Calculated properties

crystal, case, functional, remark, absolute Γ-point VBM position (referenced to the vacuum above) [eV], VBM weight on layer 1 from the bottom [%], VBM weight on layer 2 from the bottom [%], VBM weight on layer 3 from the bottom [%], VBM weight on layer 4 from the bottom [%], VBM weight on layer 5 from the bottom [%]
5-layer stack of WSe2 in AbA BcB CbC BcB AbA stacking, "sites lettered from the bottom, anions in capitals", rev-vdW-DF2 with spin-orbit coupling, not checked against measurements, -4.989, 5, 26, 39, 26, 5